crystal & space group & case & theory & remark & result \\
\hline
Ru & P63/mmc & free-standing 0.99 nm diameter [0001] nanowire, 24 atoms per repeat & RPBE on rescaled r2SCAN geometries & functionals differ widely on its moments & Fermi-level DOS per atom 1.79 states/(eV atom) \\
TiB2 & P6/mmm & H migration by the interstitial mechanism & DFT-r2SCAN & not checked against measurements & classical (001) in-plane migration barrier (no ZPE) 0.53 eV; energy barrier to diffusion parallel to the (001) plane including zero-point vibrational energy 0.50 eV \\
HBr adsorbed on a bare RuAl(110) slab & - & coverage 1.00 per nm², intact & r2SCAN+rVV10 & at best metastable, as a reacted form is lower in r2SCAN+rVV10 & d_min(Br_ads-Ru_surf) 2.63 Å; largest Δr(Br–H) upon adsorption 0.018 Å \\
cleavage of the Si–Ge bond by aqueous NH2O⁻ in the Si(GeH3)(OH)2-GeH3 cluster model of SiGe & - & 3 further explicit waters, etchant at 1 mol/L, associative path & ωB97M-V/SMD//B3LYP-D4 & this method missed its lab check; ωB97M-V's barriers for Ge and SiGe are far above those from measured etch rates & activation free energy at 25 °C (largest rise from the reactants or any earlier minimum) 38.1 kJ mol⁻¹; common logarithm of the transition-state theory (TST) rate per bond per second in 1 molar etchant at 25 °C 6.1 \\
F2 adsorbed on H-terminated 4H-SiC(0001), with one H on each top Si atom & - & coverage 1.02 per nm², reacted: split into F (on Si) and HF (with H from the surface, unbound), 1 F-F bond opened & ωB97M-V//r2SCAN+rVV10 & not checked against measurements; other products may be lower & adsorption energy of the reacted state relative to the gas-phase molecule (negative if exothermic) -7.33 eV \\
amorphous InGaZnO4 of low density (4.75 g/cm³) & - & Ga atom (bonded to 4 O; 3.70 Å from the defect) at an O vacancy (charge 0; the missing O was bonded to 2 In, 1 Ga and 1 Zn; nearest metals Ga at 2.0 Å, Zn at 2.5 Å, In at 2.6 Å, In at 2.9 Å and Zn at 3.3 Å) & DFT-r2SCAN & such values missed their lab check; a learned potential made the glass & ⁷¹Ga QCC (C_Q) 20.4 MHz; asymmetry parameter of the nuclear quadrupole interaction 0.43 \\
gas-phase dissociative ionization e⁻ + Ir(MeCp)2 → Ir(MeCp)⁺ + MeCp + 2 e⁻ & - & - & B2GP-PLYP-D3(BJ)//ωB97X-D3(BJ) & not checked against measurements & 0 K thermochemical threshold energy 11.11 eV \\
the reaction CH3CC* → CH2CC* + H* on Si-terminated NbSi2(10-12) & - & - & rev-vdW-DF2 & this method missed its lab check & forward activation barrier from the adsorbed reactant 1.17 eV \\
Zr3O (zirconium oxide) & R-3c, #167 & r2SCAN structure & r2SCAN with spin–orbit coupling + Boltzmann transport with a constant relaxation time & the same calculation in r2SCAN missed its lab check on Hall coefficients for a constant mean free path; a component's sign depends on the scattering that is assumed; so anisotropic that a polycrystal's value can lie far from the mean & ordinary Hall coefficient R_0 at 295 K in a weak field parallel to a (negative for electron-like carriers) -10.9 ×10⁻¹⁰ m³/C; ordinary Hall coefficient R_0 in the low-field limit (T = 295 K, H ∥ c, negative for electrons) -8.07 ×10⁻¹⁰ m³/C; orientation-averaged normal Hall coefficient at 295 K (low field, negative for n-type conduction) -9.95 ×10⁻¹⁰ m³/C \\
polar orthorhombic (Pca21) HfO2 with Er on 12.5% of the cation sites and compensating vacancies on 3.12% of the O sites & - & stress-free, one quasi-random Hf28Er4O62 cell & r2SCAN+rVV10 & - & density 10.225 g/cc; effective polar optical phonon frequency 290 cm^-1 \\
N2H4* dissociation to NH2NH* and H* on the PhEt-covered Mo(110) surface (1.1 PhEt/nm²) & - & 1.75 nm² cell, PhEt: ethylbenzene & r2SCAN+rVV10//rev-vdW-DF2 & the same calculation in rev-vdW-DF2 missed its lab check on clean surfaces' barriers; any barrier to entering the layer is left out & TS energy vs. gas-phase reactant -1.16 eV \\
an antiparallel bilayer of GaS in AbbA AccA stacking & - & sites lettered from the bottom, anions in capitals & optB86b-vdW & not checked against measurements; sensitive to the choice of valence shells & energy relative to AbbA BaaB stacking 63.59 meV per unit cell; perpendicular distance between facing atomic planes of neighbouring layers 3.717 Å \\